Computed values

| Formula | Symmetry | Theory | Result |
|---|---|---|---|
| Cd2SeS | Cmmm | HSE | theoretical band gap 1.93 eV |
| SrBi2S6 | P-31m | SevenNet-l3i5 (machine-learned potential) | lowest optical-branch frequency at the BZ center (negative for an imaginary mode) 49.79 cm^-1 |
| ZrCu2RbKTe4 | P2 | DD-RSH-CAM | theoretical lowest direct band-gap energy E_dir 2.481 eV |
| Ba2P | Fm-3m | GGA-PBEsol | B_0 33 GPa |